Computed values

| Crystal | Space group | Theory | E_f [eV atom⁻¹] |
|---|---|---|---|
| C12H14O16Zn3 | P-1 | r2SCAN+rVV10 | -0.92 |
| Ga3Ni4Zr | R-3m | r2SCAN | -0.43 |
| Ga3Ti4Hf2C3 | C2/c | r2SCAN | -0.86 |
| Zr6PtGe2 | P-62m | r2SCAN | -0.76 |
| Co5V2O12H4 | C2/m | r2SCAN+U | -1.62 |
| Nb2TiO7 | Cm | r2SCAN | -3.01 |
| NpSrKCl6 | P-31c | r2SCAN+U | -2.49 |
| Al2AgPd | P4/mmm | r2SCAN | -0.46 |
| LaY2ScP4 | P2/m | r2SCAN | -1.74 |
| V(SeO3)2 | P21/c | r2SCAN+U | -1.41 |
| ZnIr2Rh3 | P4/mmm | r2SCAN | -0.12 |
| Cr4Si2O7Br2 | Pc | r2SCAN+U | -2.18 |
| Ca2IrSn2 | C2/m | r2SCAN | -0.69 |
| CrAl2 | Cmcm | r2SCAN | -0.13 |
| CdHgOSe | Pca21 | r2SCAN | -0.63 |
| Ti4PdBi2 | I4/mcm | r2SCAN | -0.32 |
| Ca4GaAl3 | Pmm2 | r2SCAN | -0.33 |
| Nb5Sb | Cmmm | r2SCAN | -0.16 |
| AlGa2Ir2FeTi3 | Amm2 | r2SCAN | -0.71 |
| W2IrB2 | P4/mbm | r2SCAN | -0.31 |
| NaLiGa2Cl8 | I-4m2 | r2SCAN+rVV10 | -1.62 |
| Ti2Lu2O5Se2 | I4/mmm | r2SCAN | -3.05 |
| CuPtIrHf | Pmmm | r2SCAN | -0.80 |
| YRh2B | Cmcm | r2SCAN | -0.82 |
| Ga2Ag13 | P-1 | r2SCAN | 0.00 |
| C2H9N4NaO3S | P-1 | r2SCAN+rVV10 | -0.55 |
| LaYAl4 | F-43m | r2SCAN | -0.53 |
| Al5Co6Hf | Cmmm | r2SCAN | -0.50 |
| BaCr4S7 | P21/c | r2SCAN | -1.30 |
| RbHgSiTe3 | C2/m | r2SCAN+rVV10 | -0.45 |
| ordered AuGa0.5Al0.5 | R3m | r2SCAN | -0.19 |
| Zn3LiRbO4 | Cm | r2SCAN | -1.67 |